Simulation summary

Ba₃SrGa₃ in P6₃/mmc was studied in r2SCAN, where its ratio of absorption cross-section to particle volume for a small sphere suspended in water at wavelengths of 400 to 700 nm equals 16 μm²/μm³ and its ratio of absorption cross-section to particle volume for a small sphere suspended in water at wavelengths of 700 to 1350 nm equals 4.8 μm²/μm³.

Within r2SCAN, Nb2MoFe in P4/mmm is found to have a ratio of absorption cross-section to particle volume for a small sphere suspended in water at wavelengths of 400 to 700 nm of 9.6 μm²/μm³ and a ratio of absorption cross-section to particle volume for a small sphere suspended in water at wavelengths of 700 to 1350 nm of 4.3 μm²/μm³.